First-principles data

Within DFT (r2SCAN), HfTaB$_{4}$ in #191 is found to have a lattice parameter a of 3.113 Å, a lattice parameter c of 6.770 Å, a density of 11.77 g/cm³ and a mean nearest-neighbour distance of 2.021 Å.
Within MACE-MPA-0 (machine-learned potential), Zn$_{2}$SSe in #156 is found to have a volume per atom of 22.0 Å³ per atom.